First-principles data

Formula & Space group & Theory & Result \\
\hline
Sn4PbSeTe4 & R3m & r2SCAN & density 6.555 g/cm³; mean distance to the nearest neighbour 3.057 Å; lattice constant a 4.469 Å; lattice constant c 55.86 Å; mean distance from the Pb site to its 6 nearest neighbours 3.203 Å \\
trigonal CdPb$_2$Se$_3$ & #164 & r2SCAN & density 7.779 g/cm³; mean distance to the nearest neighbour 2.973 Å; lattice constant a 4.250 Å; lattice constant c 10.42 Å; mean distance from the Cd site to its 6 nearest neighbours 2.886 Å \\
hexagonal CSnTiZr & #187 & r2SCAN & density 6.798 g/cm³; mean distance to the nearest neighbour 2.415 Å; lattice constant a 3.273 Å; lattice constant c 14.21 Å; mean distance from the Ti site to its 3 nearest neighbours 2.165 Å \\
orthorhombic AlPSc$_2$ & #63 & r2SCAN & density 3.079 g/cm³; mean distance to the nearest neighbour 2.556 Å; lattice constant a 3.698 Å; lattice constant b 21.66 Å; lattice constant c 3.982 Å; mean distance from the Al site to its 9 nearest neighbours 2.871 Å \\